Computed values

Task: estimate the LDA result for the Sn_Te^{0} defect in Sn4S4SeTe3 (R3m) (24-atom cell, from the pure elements) (remark: doubtful: it includes the strain energy of another functional's geometry).
Answer: formation energy 0.35 eV

Q: What does SCAN give for the V_Ni^{0} defect in CoNi2Si6 (Immm) (36-atom cell, from the pure elements) (remark: doubtful: it includes the strain energy of another functional's geometry)?
A: The formation energy is 2.76 eV.

Task: estimate the PBE result for the B_P^{0} defect in BAlPSb (Pmm2) (32-atom cell, from the pure elements) (remark: doubtful).
Answer: formation energy 0.25 eV

Task: estimate the PBE result for the In_Pb^{0} defect in Ta6InPb (Pm-3) (32-atom cell, from the pure elements).
Answer: formation energy -0.59 eV

Q: What does PBE give for the Al_S^{0} defect (next to 3 Al and 1 Li) in lithium aluminum disulfide (P3m1) (36-atom cell, from the pure elements)?
A: The formation energy is 4.73 eV.

Task: estimate the PBE result for the V_Ga^{0} defect in Zr4GaAlC2 (P-6m2) (32-atom cell, from the pure elements).
Answer: formation energy 2.44 eV

Task: estimate the PBE result for the H_i^{0} defect in GaAlP2 (P-4m2) (32-atom cell, from the pure elements) (remark: doubtful: it includes the strain energy of another functional's geometry).
Answer: formation energy 2.00 eV

Task: estimate the PBE result for a neutral Te vacancy (4-fold site) in TiZnTe4 (P2/m) (24-atom cell, from the pure elements) (remark: doubtful: it includes the strain energy of another functional's geometry).
Answer: formation energy 0.81 eV